DFT results

gaseous HfBr4, name: hafnium tetrabromide
functional: ωB97X-D3(BJ)
distance from central Hf to ligand Br: 2.455 Å
narrowest Br–Hf–Br angle: 109 degrees
maximum bond angle θ(Br-Hf-Br): 110 degrees